DFT results

GFN1-xTB (tight binding) predicts that B4SbAs3 [P-43m] has an isotropic shear modulus μ (Hill approximation) of 113.4 GPa, a Young's modulus E in the Hill approximation of 270.4 GPa, a C$_{11}$ of 263.4 GPa, a C$_{12}$ of 88.08 GPa and a C$_{44}$ of 134.7 GPa.
r²SCAN gives NbMo$_{3}$Se$_{6}$Te$_{2}$ [No. 156] an electronic density of states near the Fermi level (within about 0.4 eV) of 0.263 states/eV per atom.